* TaWO4 [Cmmm], Cl substituting for O (next to 1 Ta and 2 W), 12.5% Cl: PBEsol average of the 3 shortest interatomic distances from the doping site 2.424 Å
* orthorhombic zirconium orthogermanate [F222], $\mathrm{As_{O}}$ (3-fold site), biaxially strained by +1.5% in the ordered crystal's own (110) plane, 1 out of 20: LDA average of the 3 shortest interatomic distances from the doping site 2.560 Å, ΔV$_{atom}$/V$_{atom}$ 5.252 %
* In$_2$Ga$_2$Se$_3$Te, $\mathrm{As_{Se}}$ (site 3 of 3) in a sheet, dopant: As, 16.7%: PBEsol (remark: doubtful) average of the 3 shortest interatomic distances from the doping site 2.489 Å, relative variation of the area per atom 1.140 %
* hexagonal silver(I) iodate [P6$_3$], $\mathrm{W_{I}}$, dopant: W, 25%: r2SCAN (remark: doubtful) average of the 3 shortest interatomic distances from the doping site 1.788 Å
* hexagonal hafnium diboride, $\mathrm{Ga_{B}}$, substitution level 1/16: r2SCAN (remark: doubtful) average of the 3 shortest interatomic distances from the doping site 1.987 Å
* orthorhombic copper silver sulfide [Pnma], $\mathrm{Cd_{Cu}}$, dopant: Cd, 25%: PBE average of the 3 shortest interatomic distances from the doping site 2.591 Å, ΔV$_{atom}$/V$_{atom}$ 9.035 %